## bare Mo(110) as against amorphous SiO2 with 4.1 × 10¹⁴ OH/cm², initial uptake of MoCl5 after the inhibitor methanesulfonic acid (100 Pa; a full layer wherever it stays), precursor pressure of 10 Pa
transition-state theory on optB88-vdW//r²SCAN+rVV10 (no better than guessing on published processes) results
remark: r2SCAN+rVV10 missed its lab check on sticking probabilities; first steps on ideal surfaces, not a film's selectivity; one patch of a glass that a learned potential made; the limits are for a further step that takes 1 s or no time; the slab has a lower form; this approach missed its lab check on selectivity; uptake on Mo(110) is rough
lower limit of log10 of the uptake-rate ratio Mo(110)/SiO2 at 250 °C: -9.9
upper limit of log10 of the uptake rate on Mo(110) over that on SiO2 at 250 °C: 15.7